First-principles data

1. zinc-blende indium monobismuthide: GGA-PBE bulk modulus 30 GPa
2. ordered Hf0.5Zr0.5S2 (space group P-3m1): PBE+D3(BJ) bulk modulus 40 GPa
3. CuCo (space group P6_3/mmc): SevenNet-0 (machine-learned potential) bulk modulus 149 GPa
4. Mg4PbP2Bi2 (space group P4/mmm): MACE-MPA-0 (machine-learned potential) bulk modulus 42 GPa
5. Ta3ZrSi8 (space group Cm): SevenNet-l3i5 (machine-learned potential) bulk modulus 170 GPa
6. NbBiRb2O6 (space group Fm-3m): PET-OMAD-S (machine-learned potential) bulk modulus 137 GPa
7. HO (space group P41212): rev-vdW-DF2 bulk modulus 23 GPa [observed: bulk modulus 13.6 GPa (solid)]
8. Co5Fe2 (space group I4/mmm): PET-OMat-S (machine-learned potential) bulk modulus 157 GPa
9. YPt2 (space group Fd-3m): GGA-PBE bulk modulus 169 GPa
10. cesium hexafluorotitanate(IV) (space group P-3m1): PET-MAD-S 1.6 (machine-learned potential) bulk modulus 28 GPa
11. AuCoSi2 (space group Pmn2_1): MACE-MPA-0 (machine-learned potential) bulk modulus 157 GPa
12. Ge2N2O (space group C2/m): MACE-MPA-0 (machine-learned potential) bulk modulus 168 GPa